Computed values

Formula, Space group, System, Theory, Volume in LDA [Å³ per atom], Formation energy in LDA [eV per atom]
ordered Mg2W1.5Mo1.5O8, "P3m1, #156", compare: mixture, DFT (LDA), 10.65, -2.577
Mg6AgZn3 intermetallic, "P63mc, #186", compare: mixture, DFT (LDA), 18.30, -0.099
NaSrMg intermetallic, "P3m1, #156", compare: mixture, DFT (LDA), 32.94, -0.034